DFT results

Task: estimate the r2SCAN result for Zr₃Pd₃Al₂Ga (Amm2) (Amm2 order with 33% unlike pairs).
Answer: lattice constant a 3.549 Å, lattice constant b 12.37 Å, lattice constant c 7.216 Å, density 7.511 g/cm³ and mean distance to the nearest neighbour 2.677 Å

Task: estimate the r2SCAN result for In₃Ga₄N₃As₄ (R3m).
Answer: volume 19.7 Å³/atom